Calculated properties

Within PBEsol+DMFT, FeGaLa6O2 in Fm-3m (remark: not the ground state) is found to have a largest lasting magnetic moment of any d shell in the paramagnetic regime of 2.885 μB and a largest instantaneous d-shell moment m_inst of 2.975 μB.
Within PBEsol+DMFT, Mn5Ge in Cmmm is found to have a largest lasting magnetic moment of any d shell in the paramagnetic regime of 2.645 μB and a largest instantaneous d-shell moment m_inst of 3.016 μB.
L12 Co3Nb was studied in PBEsol+DMFT, where its largest lasting magnetic moment of any d shell in the paramagnetic regime equals 0.229 μB, its largest instantaneous d-shell moment m_inst equals 1.729 μB and its quasiparticle mass enhancement equals 1.509.
WNi3Mg2 in P4/mmm was studied in PBEsol+DMFT, where its largest lasting magnetic moment of any d shell in the paramagnetic regime equals 0.066 μB, its largest instantaneous d-shell moment m_inst equals 0.993 μB and its quasiparticle mass enhancement equals 1.202.
Within PBEsol+DMFT, PtRhTi2 in P4/mmm is found to have a largest lasting magnetic moment of any d shell in the paramagnetic regime of 0.251 μB, a largest instantaneous d-shell moment m_inst of 1.607 μB and a quasiparticle mass enhancement of 1.246.
Within PBEsol+DMFT, VW in Fd-3m (2 + 2 superlattice) is found to have a largest lasting magnetic moment of any d shell in the paramagnetic regime of 0.221 μB, a largest instantaneous d-shell moment m_inst of 1.850 μB and a quasiparticle mass enhancement of 1.202.
ZnFeY2C in P4/mmm (+1.2% uniaxial strain along [110]) was studied in PBEsol+DMFT, where its largest lasting magnetic moment of any d shell in the paramagnetic regime equals 0.372 μB, its largest instantaneous d-shell moment m_inst equals 1.827 μB and its quasiparticle mass enhancement equals 1.342.
Within PBEsol+DMFT, BaPdO3 in P6322 is found to have a largest lasting magnetic moment of any d shell in the paramagnetic regime of 0.029 μB and a largest instantaneous d-shell moment m_inst of 1.112 μB.
VFeF6 in R-3 (+2% biaxial strain in the (0001) plane) was studied in PBEsol+DMFT, where its largest lasting magnetic moment of any d shell in the paramagnetic regime equals 4.860 μB and its largest instantaneous d-shell moment m_inst equals 4.873 μB.
Within PBEsol+DMFT, kotulskite (PdTe) (+1.2% uniaxial strain along [1-100]) is found to have a largest lasting magnetic moment of any d shell in the paramagnetic regime of 0.032 μB, a largest instantaneous d-shell moment m_inst of 0.746 μB and a quasiparticle mass enhancement of 1.030.
Within PBEsol+DMFT, GaZnRhIr in F-43m (-1.5% biaxial strain in the (110) plane) is found to have a largest lasting magnetic moment of any d shell in the paramagnetic regime of 0.038 μB, a largest instantaneous d-shell moment m_inst of 1.122 μB and a quasiparticle mass enhancement of 1.047.
Within PBEsol+DMFT, MoTa2N3 in R32 is found to have a largest lasting magnetic moment of any d shell in the paramagnetic regime of 0.092 μB, a largest instantaneous d-shell moment m_inst of 1.656 μB and a quasiparticle mass enhancement of 1.058.
PtFe3B2 in Fmm2 was studied in PBEsol+DMFT, where its largest lasting magnetic moment of any d shell in the paramagnetic regime equals 1.553 μB, its largest instantaneous d-shell moment m_inst equals 2.224 μB and its quasiparticle mass enhancement equals 3.237.
Ag8Cr in I4/mmm was studied in PBEsol+DMFT, where its largest lasting magnetic moment of any d shell in the paramagnetic regime equals 4.605 μB and its largest instantaneous d-shell moment m_inst equals 4.651 μB.
TlIrNbLi in F-43m was studied in PBEsol+DMFT, where its largest lasting magnetic moment of any d shell in the paramagnetic regime equals 0.000 μB and its largest instantaneous d-shell moment m_inst equals 1.732 μB.
CuTi3 in Fm-3m was studied in PBEsol+DMFT, where its largest lasting magnetic moment of any d shell in the paramagnetic regime equals 0.866 μB, its largest instantaneous d-shell moment m_inst equals 1.860 μB and its quasiparticle mass enhancement equals 1.554.
InMn2P2 in Cmmm (on the lattice of Mn2InB2) was studied in PBEsol+DMFT, where its largest lasting magnetic moment of any d shell in the paramagnetic regime equals 0.329 μB, its largest instantaneous d-shell moment m_inst equals 1.821 μB and its quasiparticle mass enhancement equals 1.404.
LaNiAs in I41md was studied in PBEsol+DMFT, where its largest lasting magnetic moment of any d shell in the paramagnetic regime equals 0.065 μB, its largest instantaneous d-shell moment m_inst equals 0.988 μB and its quasiparticle mass enhancement equals 1.180.
AlZnNb4N2 in P-6m2 was studied in PBEsol+DMFT, where its largest lasting magnetic moment of any d shell in the paramagnetic regime equals 0.144 μB, its largest instantaneous d-shell moment m_inst equals 1.719 μB and its quasiparticle mass enhancement equals 1.119.
Within PBEsol+DMFT, RbRhSe2 in R-3m is found to have a largest lasting magnetic moment of any d shell in the paramagnetic regime of 0.039 μB and a largest instantaneous d-shell moment m_inst of 1.168 μB.
Within PBEsol+DMFT, Co2NiSi3P6 in C2 is found to have a largest lasting magnetic moment of any d shell in the paramagnetic regime of 0.307 μB, a largest instantaneous d-shell moment m_inst of 1.423 μB and a quasiparticle mass enhancement of 1.374.
Within PBEsol+DMFT, RhCuMnHf in F-43m is found to have a largest lasting magnetic moment of any d shell in the paramagnetic regime of 3.732 μB and a largest instantaneous d-shell moment m_inst of 3.852 μB.
PdPt2 in I4/mmm was studied in PBEsol+DMFT, where its largest lasting magnetic moment of any d shell in the paramagnetic regime equals 0.086 μB, its largest instantaneous d-shell moment m_inst equals 0.772 μB and its quasiparticle mass enhancement equals 1.042.
Within PBEsol+DMFT, Mn3CoFe2 in P2/m (remark: not the ground state) is found to have a largest lasting magnetic moment of any d shell in the paramagnetic regime of 0.860 μB, a largest instantaneous d-shell moment m_inst of 2.204 μB and a quasiparticle mass enhancement of 1.852.
Within PBEsol+DMFT, SrRu2O6 in P-31m is found to have a largest lasting magnetic moment of any d shell in the paramagnetic regime of 0.790 μB, a largest instantaneous d-shell moment m_inst of 1.857 μB and a quasiparticle mass enhancement of 1.942.
Within PBEsol+DMFT, AlZr2Ti in I4/mmm (on the lattice of ScZr2Al) is found to have a largest lasting magnetic moment of any d shell in the paramagnetic regime of 0.286 μB, a largest instantaneous d-shell moment m_inst of 1.662 μB and a quasiparticle mass enhancement of 1.101.
Within PBEsol+DMFT, VMoN in P3m1 (on the lattice of TiVN) is found to have a largest lasting magnetic moment of any d shell in the paramagnetic regime of 0.230 μB, a largest instantaneous d-shell moment m_inst of 1.792 μB and a quasiparticle mass enhancement of 1.252.
Within PBEsol+DMFT, Pd3Nb in Fmmm is found to have a largest lasting magnetic moment of any d shell in the paramagnetic regime of 0.173 μB, a largest instantaneous d-shell moment m_inst of 1.772 μB and a quasiparticle mass enhancement of 1.151.
TiAl4GeO10 in Amm2 was studied in PBEsol+DMFT, where its largest lasting magnetic moment of any d shell in the paramagnetic regime equals 0.036 μB and its largest instantaneous d-shell moment m_inst equals 1.172 μB.
Within PBEsol+DMFT, GaIrRuCa2Si in Pmm2 is found to have a largest lasting magnetic moment of any d shell in the paramagnetic regime of 0.000 μB, a largest instantaneous d-shell moment m_inst of 1.388 μB and a quasiparticle mass enhancement of 1.043.
IrFeSrSe6 in P312 was studied in PBEsol+DMFT, where its largest lasting magnetic moment of any d shell in the paramagnetic regime equals 0.966 μB, its largest instantaneous d-shell moment m_inst equals 1.924 μB and its quasiparticle mass enhancement equals 1.667.
Ga2AlMo3Sb3 in Fmm2 (-0.8% biaxial strain in the (100) plane) was studied in PBEsol+DMFT, where its largest lasting magnetic moment of any d shell in the paramagnetic regime equals 0.058 μB, its largest instantaneous d-shell moment m_inst equals 1.721 μB and its quasiparticle mass enhancement equals 1.084.